SrPt₂Cd₄ (space group P4₂/mnm, #136), neutral antisite Sr on the Pt sublattice (Sr_Pt), 28 atoms per supercell
functional: r²SCAN+SOC
DOS within ~0.4 eV of EF: 0.365 states/eV per atom

KZrSe2F (space group P21/m), (010) surface, 5.7 Å film
functional: r²SCAN+SOC
EA: 3.95 eV